Simulation summary

compound	space group	functional	formation enthalpy [eV per atom]
Cu$_7$SrP$_8$N$_{16}$	No. 82	B3LYP	-0.10